| Compound | Space group | System | Theory | Average 400–700 nm optical absorption per particle volume for a small spherical nanoparticle in water [μm² per μm³] | Average 700–1350 nm optical absorption per particle volume for a small spherical nanoparticle in water [μm² per μm³] | Mean imaginary relative permittivity ε″ due to interband transitions in the 800–2500 nm range |
|---|---|---|---|---|---|---|
| Sr₄Pt₆O₁₉ | I23 | wavelength: 633, thickness: 10 | GGA-PBEsol | 5.4 | 8.4 | 4.8 |